DFT results

Compound  Space group  Theory  Wavelength (dip in reflectance) [nm]  Reflectance (dip in reflectance) [%]
CaScSn  P4/nmm, no. 129  r2SCAN meta-GGA  580  42
Ta7Mo  Cmmm  r2SCAN meta-GGA  550  44
YbIrSn  P-62m, no. 189  r2SCAN meta-GGA  440  43
Y3RhGa3Ge2  P-62m  r2SCAN meta-GGA  580  50
LiHfPd6  P4/mmm, no. 123  r2SCAN meta-GGA  690  47
HfRh2Al5  I4/mmm, no. 139  r2SCAN meta-GGA  520  48
Ni2FeO4  Fd-3m  r2SCAN+U  620  13
CaYGa4  P6/mmm, no. 191  r2SCAN meta-GGA  430  39
ScNiSb  P63/mmc  r2SCAN meta-GGA  400  37
Zr2FeCu  Fm-3m, no. 225  r2SCAN meta-GGA  480  44
Sc3In3TiSe8  R-3m, no. 166  r2SCAN+rVV10  620  32
LaCoZn2Ga  P4/mmm  r2SCAN meta-GGA  470  44
PdZn2In  Cmcm, no. 63  r2SCAN meta-GGA  600  62
Sr4CdTl3  I4/mmm, no. 139  r2SCAN meta-GGA  560  55
Cu7Zn3  C2/m, no. 12  r2SCAN meta-GGA  440  42
Sc3HfIr4  I4/mmm, no. 139  r2SCAN meta-GGA  460  32
ScMnPd2  Fm-3m  r2SCAN meta-GGA  500  31
Ti4CSb2N  P-3m1, no. 164  r2SCAN meta-GGA  400  40
BaCuSn2  Cmcm, no. 63  r2SCAN meta-GGA  440  43
BaPtAuAl5  Imm2, no. 44  r2SCAN meta-GGA  570  50
CaCu2GaAl  Imm2, no. 44  r2SCAN meta-GGA  450  43
Sc4Zn3Sn  R-3m, no. 166  r2SCAN meta-GGA  440  46
Sr3Ga3Al8  Immm  r2SCAN meta-GGA  660  60
LiNi2Si  Fm-3m  r2SCAN meta-GGA  390  32
Rh5PdGa6  Immm, no. 71  r2SCAN meta-GGA  580  42
ScMgCo  I4mm  r2SCAN meta-GGA  470  44
HoRh3C  Pm-3m, no. 221  r2SCAN meta-GGA  740  48
Y3SbTe2  Immm, no. 71  r2SCAN+rVV10  730  13
Hf2InB  P63/mmc, no. 194  r2SCAN meta-GGA  470  38
SrCaPdSi3  Fmmm, no. 69  r2SCAN meta-GGA  440  35
Hf4RhAg  P4/mmm, no. 123  r2SCAN meta-GGA  670  49
YSc3Cu4  P4/mmm, no. 123  r2SCAN meta-GGA  440  29